Formula, Symmetry, Case, Method, Remark, Result
L12 Pt3Cr, "Pm-3m, no. 221", "indium replacing chromium, 1/8 substitution", HSE, doubtful, total magnetization of the cell 22.6 Bohr magnetons
La2GeMoO8, "I-4, no. 82", "neutral molybdenum-site vacancy, 48 atoms/cell", r²SCAN, -, total magnetization of the cell 6 Bohr magnetons; largest single-site spin moment (m_max) 1.024 Bohr magnetons
V2Ca3O8, "C2/m, no. 12", "gold replacing vanadium, 1/8 substitution", r²SCAN, -, total magnetization of the cell 2 Bohr magnetons; largest single-site spin moment (m_max) 0.540 Bohr magnetons
CrZnLa2O6, "R-3, no. 148", "antimony replacing zinc, 1/4 substitution", PBEsol+SOC, -, total magnetization of the cell 10.99 Bohr magnetons; largest single-site spin moment (m_max) 2.491 Bohr magnetons; max. abs. orbital moment on a single atom 0.044 Bohr magnetons
Y2InAlN4, Pm, "neutral In vacancy, 32-atom cell", optB86b-vdW, -, total magnetization of the cell 3 Bohr magnetons; largest single-site spin moment (m_max) 0.423 Bohr magnetons
Ni5Pt3, "Cmmm, no. 65", "neutral oxygen interstitial, 32 atoms/cell", r2SCAN+rVV10, doubtful, total magnetization of the cell 22.44 Bohr magnetons
RbC2N2I3, Pmmn, "Te substituting for I (1-fold site), 1 in 12", r²SCAN, -, total magnetization of the cell 1 Bohr magnetons; largest single-site spin moment (m_max) 0.195 Bohr magnetons
chalcopyrite AlAgTe2, -, "iron replacing aluminum, 25% Fe doping", r²SCAN, -, total magnetization of the cell 5 Bohr magnetons; largest single-site spin moment (m_max) 3.650 Bohr magnetons
FeLiCl4, "I-4, no. 82", "lead replacing lithium, 1/5 substitution", TASK, -, total magnetization of the cell 24 Bohr magnetons; largest single-site spin moment (m_max) 4.049 Bohr magnetons
Ga2Te2BrI, "Cm, no. 8", "neutral antisite tellurium on the iodine sublattice, 36 atoms/cell", r2SCAN+D4, -, total magnetization of the cell 1 Bohr magnetons; largest single-site spin moment (m_max) 0.409 Bohr magnetons
CrSbSe3, "Pnma, no. 62", "mercury replacing antimony, 1/8 substitution", rev-vdW-DF2, -, total magnetization of the cell 23 Bohr magnetons; largest single-site spin moment (m_max) 2.933 Bohr magnetons
fcc Ni, -, "substitutional tin atom, 1/27 substitution", LDA, doubtful, total magnetization of the cell 13.84 Bohr magnetons